gas-phase reaction GeMe3(NHtBu) → GeMe3 + NHtBu | a collision-limit estimate on CCSD(T)//PBE0-D3(BJ) (remark: not checked against measurements) | log₁₀ of the upper-bound high-pressure-limit rate coefficient in s⁻¹ at 200 °C: -18.7 | log₁₀ of the upper-bound high-pressure-limit rate coefficient in s⁻¹ at 300 °C: -11.9 | log₁₀ of the upper-bound high-pressure-limit rate coefficient in s⁻¹ at 400 °C: -7.2